DFT results

* TiSiO4 (I-4), +3% biaxial strain in the (001) plane: DFT (LDA) energy relative to the unstrained cell 9.384 meV/atom, mean in-plane stress, positive in tension 2.563 GPa
* cristobalite-type germanium(IV) oxide (P41212), -1.5% biaxial strain in the (100) plane: DFT (r2SCAN) energy relative to the unstrained cell 1.135 meV/atom, mean in-plane stress, positive in tension -0.843 GPa
* CsCl-type PdIn, -1.6% uniaxial strain along [110]: SevenNet-l3i5 (machine-learned potential) energy relative to the unstrained cell 0.174 meV/atom, uniaxial stress, positive in tension -0.244 GPa
* Cu3TaS2Te2 (Cmm2), -1.5% uniaxial strain along [010]: DFT (r2SCAN) energy relative to the unstrained cell 1.051 meV/atom, uniaxial stress, positive in tension -0.953 GPa
* Zr3S2Se4 (R3), -2% uniaxial strain along [0001]: rVV10 energy relative to the unstrained cell 1.405 meV/atom, uniaxial stress, positive in tension -0.934 GPa
* β-TaNO (P21/c), +2% biaxial strain in the (001) plane, other dimensions held: DFT (r2SCAN) energy relative to the unstrained cell 17.95 meV/atom, mean in-plane stress, positive in tension 12.80 GPa
* InGaAl2N4 (P-42m), +2.4% biaxial strain in the (110) plane, other dimensions held: DFT (PBEsol) energy relative to the unstrained cell 17.21 meV/atom, mean in-plane stress, positive in tension 9.441 GPa
* In2S3 (diindium trisulfide) (R-3c), -1% biaxial strain in the (11-20) plane: DFT (PBEsol) energy relative to the unstrained cell 1.530 meV/atom, mean in-plane stress, positive in tension -1.130 GPa
* Rb3TlCl4 (I4/mmm), +3% biaxial strain in the (100) plane, other dimensions held: rev-vdW-DF2 energy relative to the unstrained cell 8.667 meV/atom, mean in-plane stress, positive in tension 1.188 GPa
* MgTiIrGa (F-43m), -1% uniaxial strain along [111]: SevenNet-l3i5 (machine-learned potential) energy relative to the unstrained cell 1.097 meV/atom, uniaxial stress, positive in tension -2.364 GPa
* InAl3P2Sb2 (R3m), +1.5% biaxial strain in the (0001) plane: PET-OMat-S (machine-learned potential) energy relative to the unstrained cell 4.530 meV/atom, mean in-plane stress, positive in tension 1.761 GPa
* NaLiTeO4 (I-4), +1.6% uniaxial strain along [110]: PET-OMAD-S (machine-learned potential) energy relative to the unstrained cell 0.468 meV/atom, uniaxial stress, positive in tension 0.522 GPa
* wolframite-type scandium orthotantalate, -3% uniaxial strain along [010], other dimensions held: DFT (LDA) energy relative to the unstrained cell 9.083 meV/atom, uniaxial stress, positive in tension -7.754 GPa
* Ga4BAs5 (I-4m2), +1% uniaxial strain along [100]: CHGNet 0.3.0 (machine-learned potential) energy relative to the unstrained cell 0.222 meV/atom, uniaxial stress, positive in tension 0.208 GPa
* Al7P2As3Sb2 (R3m), +3% biaxial strain in the (10-10) plane, other dimensions held: DFT (r2SCAN) energy relative to the unstrained cell 22.21 meV/atom, mean in-plane stress, positive in tension 4.644 GPa
* Cd3ZnSe3Te (Cm), +1.5% uniaxial strain along [100]: MACE-MPA-0 (machine-learned potential) energy relative to the unstrained cell 0.924 meV/atom, uniaxial stress, positive in tension 0.661 GPa
* Ga2Al3P4As (Imm2), +1.2% biaxial strain in the (010) plane: SevenNet-0 (machine-learned potential) energy relative to the unstrained cell 2.515 meV/atom, mean in-plane stress, positive in tension 1.579 GPa
* chalcopyrite AgTlSe2 (I-42d), -0.75% biaxial strain in the (100) plane: hybrid DFT (HSE06) energy relative to the unstrained cell 0.406 meV/atom, mean in-plane stress, positive in tension -0.307 GPa
* Pb5S2Se3 (I4/mmm), +1.5% biaxial strain in the (001) plane: DFT (PBEsol) energy relative to the unstrained cell 5.492 meV/atom, mean in-plane stress, positive in tension 2.057 GPa
* Ga2AlN3 (I-4m2), +0.8% uniaxial strain along [110]: DFT (r2SCAN) energy relative to the unstrained cell 0.381 meV/atom, uniaxial stress, positive in tension 1.483 GPa
* Ga3TeSe2 (Cm), +0.5% biaxial strain in the (001) plane: r2SCAN+D3(BJ) energy relative to the unstrained cell 0.267 meV/atom, mean in-plane stress, positive in tension 0.318 GPa
* Ca2Hf3O8 (C2/m), +0.75% shear strain between [100] and [010]: DFT (PBEsol) energy relative to the unstrained cell 0.082 meV/atom, shear stress 0.253 GPa
* MgZrIrIn (F-43m), +3% uniaxial strain along [110], other dimensions held: MS2 energy relative to the unstrained cell 11.33 meV/atom, uniaxial stress, positive in tension 6.631 GPa
* pseudowollastonite-type strontium metasilicate, +3.6% biaxial strain in the (001) plane: DFT (PBEsol) (remark: doubtful: two programs disagree under PBEsol) energy relative to the unstrained cell 11.66 meV/atom